Simulation summary

Task: estimate the SevenNet-l3i5 (machine-learned potential) result for HfZr3Nb in P-1.
Answer: modulus of rigidity (Hill average) 15.64 GPa, VRH Young's modulus 44.40 GPa, VRH Poisson's ratio 0.419, longitudinal wave velocity of the polycrystalline aggregate 3.729 km/s, speed of sound (shear waves, polycrystal) 1.391 km/s and elastic Debye temperature θD 166.8 K

Task: estimate the r²SCAN+D3(BJ) result for a 2D sheet of InRhBr6 in C2 (2-layer-thick film).
Answer: E_vac − E_CBM 4.8 eV

Q: What does DFT-HSE06 give for Cs2SrZn2S4 in C2/m?
A: The computed smallest valence-to-conduction band gap at the same k-point is 3.550 eV.

Q: What does HISS give for a 2D sheet of SnZnSSe in P3m1 (2-layer-thick film)?
A: The computed smallest valence-to-conduction band gap at the same k-point is 2.331 eV and the hole effective mass mh* harmonically averaged over directions is 2.199 m_0.

Task: estimate the DFT-HSE06 result for RbRuF6 in R-3m.
Answer: unit-cell parameter a 7.849 angstrom, lattice parameter c 7.813 angstrom, ρ 3.591 g/cc, average nearest-neighbor distance 2.003 angstrom and shortest interatomic contact 1.854 angstrom

Task: estimate the DFT-PBEsol result for a substitutional chlorine impurity at the sulfur site (Cl_S) in BaCoSO in P21/m (substitution level 1/8) (remark: doubtful).
Answer: cell spin magnetic moment 0.057 μB and maximum local spin moment 1.714 μB

Task: estimate the DFT-HSE06 result for a substitutional germanium impurity at the vanadium site (Ge_V) in MgCuVO4 in Cmcm (substitution level 1/6).
Answer: computed largest energy gap near the Fermi level 1.566 eV, computed ε(lowest unoccupied) − ε(highest occupied) 0.794 eV, cell spin magnetic moment 1 μB and maximum local spin moment 0.746 μB

Task: estimate the PET-OMAD-S (machine-learned potential) result for AgCu4 in I4/mmm.
Answer: mean atomic volume 12 Å³/atom

Task: estimate the BEEF-vdW result for neutral cobalt on the nickel site (Co_Ni) (site 2 of 3) in CoPt3Ni2 in C2/m (36-atom supercell).
Answer: electronic density of states near the Fermi level (within about 0.4 eV) 1.268 states/eV per atom, near-EF spin polarization -48.86 %, cell spin magnetic moment 27.99 μB and maximum local spin moment 1.967 μB

Task: estimate the r²SCAN+SOC result for a substitutional zirconium impurity at the titanium site (Zr_Ti) in TiMo2 in I4/mmm (substitution level 1/9).
Answer: electronic density of states near the Fermi level (within about 0.4 eV) 0.844 states/eV per atom

Q: What does DFT-PBEsol give for Hf4InGa in P4/mcc?
A: The electronic density of states near the Fermi level (within about 0.4 eV) is 1.055 states/eV per atom.

Q: What does DFT-PBEsol give for ZrSi2 in P21/m?
A: The electronic density of states near the Fermi level (within about 0.4 eV) is 0.274 states/eV per atom, the modulus of rigidity (Hill average) is 102.7 GPa, the VRH Young's modulus is 245.9 GPa, the VRH Poisson's ratio is 0.197, the longitudinal wave velocity of the polycrystalline aggregate is 7.377 km/s and the speed of sound (shear waves, polycrystal) is 4.531 km/s.
As measured, ZrSi2 (Cmcm) has a Young's modulus of 268 GPa (293 K) and a Poisson's ratio of 0.22.

Task: estimate the DFT-PBEsol result for La substituting for Ba (next to 3 O) in Ba6IrO2 in C2/m (1 in 18).
Answer: ΔE_sub -0.6 eV

Q: What does DFT (LDA) give for a substitutional bromine impurity at the sulfur site (Br_S) (site 3 of 3) in a sheet of In2S3 (substitution level 1/12) (remark: doubtful)?
A: The cell spin magnetic moment is 0.333 μB and the maximum local spin moment is 0.091 μB.

Task: estimate the PET-MAD-S 1.6+D3(BJ) (machine-learned potential) result for HfZr4SSe9 in Cm.
Answer: mean atomic volume 25 Å³/atom

Task: estimate the DFT-r2SCAN result for Ir5RhCo10 in C222.
Answer: magnetic moment 1.5 μB/atom

Q: What does PET-MAD-S 1.6 (machine-learned potential) give for neutral iodine on the molybdenum site (I_Mo) in Mo3Se3I in R-3 (28-atom simulation cell, with respect to the elemental phases)?
A: The E_form is 4.4 eV.

Q: What does DFT-r2SCAN give for Ta2VCr in P4/mmm?
A: The bulk modulus B0 is 211 GPa.

Q: What does r²SCAN+rVV10 give for the (11-20) SnGe3 surface in R-3 (10.3 Å thick layer) (remark: doubtful: it includes the strain energy of another functional's geometry)?
A: The surface formation energy is 0.8 J m-2.

Q: What does optB88-vdW give for Ti4Zr2C5 in C2/m?
A: The electronic density of states near the Fermi level (within about 0.4 eV) is 0.481 states/eV per atom.

Q: What does mBEEF give for a neutral molybdenum vacancy defect (Vac_Mo) in WMoGe2Si2 in P4/mmm (24-atom simulation cell, with respect to the elemental phases) (remark: doubtful: it includes the strain energy of another functional's geometry)?
A: The E_form is 3.1 eV.

Q: What does DFT-r2SCAN give for the (110) Ti4Ru5Ga surface in P4/mmm (8.6 Å thick layer)?
A: The E_vac − EF is 4.6 eV.

Q: What does BEEF-vdW give for a thin (001)-oriented layer of RuFeIr3 (approximately 10 Å thick, indexed in the ordered unit cell, with Pt on the outermost Ir sites)?
A: The E_vac − EF is 5.4 eV.

Q: What does DFT-r2SCAN give for BaTl2MoWO8 in R3m?
A: The mean atomic volume is 18 Å³/atom.